{"formula": "ZrO2", "sg": "P42/nmc, #137", "case": "(100) slab, d_slab = 9.0 Å", "experiment": "ZrO2 (tetragonal, P42/nmc): smallest direct gap 5.87 eV (film, nanostructure, 5 nm layers in Al2O3 nanolaminate, Al2O3 absorption subtracted, optical transmission and reflection)", "xc": "r2SCAN meta-GGA", "theoretical direct band gap [eV]": 3.588}
{"formula": "CoFe", "sg": "Cmmm, #65", "case": "(010) slab, d_slab = 8.1 Å", "xc": "GGA-PBE", "work function [eV]": 4.87}
{"formula": "Nb2YLaO8", "sg": "C2, #5", "case": "neutral V_O defect (site 4 of 4), 24-atom simulation cell, with respect to the elemental phases", "xc": "SevenNet-0 (machine-learned potential)", "defect formation energy [eV]": 6.00}
{"formula": "SnTiCa2O6", "sg": "I4/m, #87", "xc": "rigid-ion Morse (force field)", "mean atomic volume [Å³/atom]": 11.9}
{"formula": "ZnK4P2", "sg": "R-3m, #166", "case": "Ag_Zn defect, 1 in every 4, with +3% equibiaxial strain parallel to (0001) in the ordered crystal's frame", "xc": "AM05", "total magnetic moment per cell [μB]": 1, "max. atomic spin moment m_s [μB]": 0.136}
{"formula": "alpha-cristobalite SiO2", "case": "(001) slab, d_slab = 7.1 Å", "experiment": "SiO2 (amorphous): ionisation energy 9.4 eV", "xc": "PBE0@PBE", "ionization potential [eV]": 9.82}
{"formula": "Ti4CN3", "sg": "Cmmm, #65", "case": "neutral V_N defect (site 1 of 2), calculated in a cell of 32 atoms", "xc": "GGA-PBE", "average outward displacement of the defect's nearest neighbors [Å]": 0.071, "maximum host-atom displacement [Å]": 0.078}
{"formula": "ZnO", "case": "(11-20) slab, d_slab = 4.9 Å", "xc": "Tersoff (force field)", "surface energy [J m⁻²]": 0.65}
{"formula": "In2Li", "sg": "P-3m1, #164", "case": "(0001) slab, d_slab = 14.4 Å", "xc": "PBE+D3(BJ)", "DOS within ~0.2 eV of E_F [states/eV per atom]": 0.392}
{"formula": "CuAl2", "sg": "P-3m1, #164", "case": "neutral H_i defect, +2% biaxial strain in the (0001) plane (cubic {111}), 27-atom supercell", "xc": "GGA-PBE", "DOS within ~0.4 eV of E_F [states/eV per atom]": 0.274}
{"formula": "pyrite-type PtP2", "sg": "Pa-3, #205", "case": "(001) slab, d_slab = 5.7 Å", "xc": "RPBE", "remark": "doubtful: it includes the strain energy of another functional's geometry", "surface energy [J m⁻²]": 1.00}
{"formula": "BiF5", "sg": "I4/m, #87", "case": "neutral H_i defect, calculated in a cell of 24 atoms", "xc": "DFT-LDA", "theoretical largest E_g near the Fermi energy [eV]": 3.303, "theoretical highest occupied to lowest unoccupied eigenvalue gap [eV]": 0.000}